r2SCAN gives F trapped at a vacancy in Nb (Im-3m) (vacancies in equilibrium, under 1 bar each of HF and H2, if no compound forms) (remark: not checked against measurements) a base-10 logarithm of the solid solubility of fluorine at 100 °C in atoms per matrix atom of -25.7, a base-10 logarithm of the solid solubility of fluorine at 400 °C in atoms per matrix atom of -15.8 and a base-10 logarithm of the solid solubility of fluorine at 800 °C in atoms per matrix atom of -11.1.